DFT results

Formula & Symmetry & System & Theory & Remark & PL peak position for radiative hole capture by the -1 charge state [eV] \\
\hline
α-GeTe & R3m & interstitial Ru & r2SCAN+rVV10 with HSE06 band edges & a lower state may be missing; a charge may not be stable; such peaks were too low in GaN; this method missed its lab check on levels & 0.25 \\